Simulation summary

With r2SCAN ΔSCF on r2SCAN+rVV10 geometries, we obtain for a surface Cu atom (bonded to H and 9 Cu, and to Ge of the adsorbate; 0.1 Å above the adsorbate-free surface's top heavy atom; one of 2 alike) beside the adsorbed product of the step GeH4 → GeH3* + H* on clean Cu(111) surface (adsorption density 1.14 nm⁻²) (remark: its lab check passed, but had no case like this; the product may have lower forms) a Cu 2p3/2 binding energy (referenced to the Fermi level, calibrated to one measured line) of 932.83 eV, a Cu 2p3/2 relative binding energy (substrate line set to zero) of 0.02 eV, an initial-state contribution to the Cu 2p3/2 core-level shift relative to the substrate peak of 0.00 eV and a core-hole screening contribution to the Cu 2p3/2 BE shift relative to the substrate signal of 0.02 eV.